Simulation summary

Calculations on neutral interstitial iron in CaFeOSe (Pnma) (supercell size: 32 atoms) with DFT (PBEsol) yield a total spin moment ms of the cell of 2 μ_B and a max. atomic spin moment ms of 2.902 μ_B.